formula; symmetry; functional; result
Rb4MgZnO4; I222; r2SCAN; atomic volume 19 Å^3/atom
BeCuSi; F-43m; r2SCAN; intrinsic resistivity at 300 K 8 μΩ-cm